{"compound": "MnHfF6", "space_group": "Fm-3m", "method": "r2SCAN", "largest spin moment on one atom [μB]": 4.450}
{"compound": "NbVO5", "space_group": "Pnma", "system": "vanadium-site In, 1/4 substitution", "method": "LDA", "largest spin moment on one atom [μB]": 0.382}
{"compound": "M-type gadolinium orthotantalate", "method": "TASK", "largest spin moment on one atom [μB]": 6.750}
{"compound": "CdI2-type cobalt dibromide", "system": "atomically thin sheet, layer number N = 1", "method": "vdW-DF-cx+U+SOC", "largest spin moment on one atom [μB]": 2.640, "largest orbital moment on one atom, in size [μB]": 0.153}
{"compound": "MoCr", "system": "(110) surface slab, t ≈ 10 Å, outermost Cr atoms replaced with Fe", "method": "PBEsol", "remark": "doubtful", "largest spin moment on one atom [μB]": 0.841}
{"compound": "Zr2Ti2CrN5", "space_group": "R3m", "method": "HSE06", "largest spin moment on one atom [μB]": 2.526}
{"compound": "MnFe2F8", "space_group": "I-42m", "method": "HISS", "remark": "not the ground state", "largest spin moment on one atom [μB]": 4.477}
{"compound": "Hf4S2Se5Te", "space_group": "Pm", "system": "neutral Te vacancy defect, 48 atoms/cell", "method": "PBEsol", "largest spin moment on one atom [μB]": 0.000}
{"compound": "LiTaRuSi", "space_group": "F-43m", "system": "neutral Si on the Ru site, 32 atoms/cell", "method": "r2SCAN", "largest spin moment on one atom [μB]": 0.251}
{"compound": "BaNbRhO6(11-20) slab", "space_group": "P312", "system": "film thickness 7.9 Å", "method": "r2SCAN", "largest spin moment on one atom [μB]": 0.371}
{"compound": "Li2MnTeO6", "space_group": "R3", "method": "PBEsol", "largest spin moment on one atom [μB]": 2.456}
{"compound": "aluminium tetraoxycarbide", "space_group": "Cmc21", "system": "Al-site Nb (site 3 of 3), 12.5% Nb doping", "method": "TM", "remark": "doubtful: differences from other cells or methods may come from unequal k-meshes, smearings or other settings", "largest spin moment on one atom [μB]": 1.222}
{"compound": "NdSBr(010) slab", "space_group": "P21/c", "system": "film thickness 7.0 Å", "method": "PBEsol", "largest spin moment on one atom [μB]": 3.081}
{"compound": "RbLiRuF6", "space_group": "P312", "system": "(11-20) surface, 7.9 Å film", "method": "r2SCAN+rVV10", "largest spin moment on one atom [μB]": 2.393}
{"compound": "MoSn2O6", "space_group": "P42/mnm", "method": "HSE06", "largest spin moment on one atom [μB]": 1.281}
{"compound": "V2CrS4Se2", "space_group": "P3m1", "method": "r2SCAN+rVV10", "remark": "doubtful: the moment doesn't fit the electron count, so bands are partly filled on this k-mesh", "largest spin moment on one atom [μB]": 1.014}
{"compound": "CuCo2As2O8", "space_group": "P-1", "system": "(001) surface, 6.2 Å film", "method": "r2SCAN", "largest spin moment on one atom [μB]": 2.594}
{"compound": "VTeI", "space_group": "P21/m", "system": "atomically thin sheet, layer number N = 1", "method": "HSEsol", "largest spin moment on one atom [μB]": 2.223}
{"compound": "CoC4N2H8O4", "space_group": "C2/m", "system": "atomically thin sheet, layer number N = 1", "method": "HISS", "largest spin moment on one atom [μB]": 2.720}
{"compound": "gadolinium(III) oxide", "system": "(11-20) surface slab, t ≈ 7 Å, outermost Gd atoms replaced with La", "method": "r2SCAN", "largest spin moment on one atom [μB]": 6.913}
{"compound": "Cs2MnBr6", "system": "(111) surface slab, ca. 12 Å thick, in the ordered crystal's own setting", "method": "N12-SX", "largest spin moment on one atom [μB]": 2.904}
{"compound": "Mn2CoO6", "space_group": "C2/m", "system": "atomically thin sheet, 2-layer stack", "method": "HSE06+D3(BJ)", "remark": "not the ground state", "largest spin moment on one atom [μB]": 2.806}
{"compound": "Cs4RuO4(100) slab", "space_group": "I4/m", "system": "film thickness 4.3 Å", "method": "HISS", "remark": "not the ground state", "largest spin moment on one atom [μB]": 1.198}
{"compound": "delafossite SmCuO2(11-20) slab", "system": "film thickness 3.6 Å", "method": "PBEsol+SOC", "largest spin moment on one atom [μB]": 5.042, "largest orbital moment on one atom, in size [μB]": 1.959}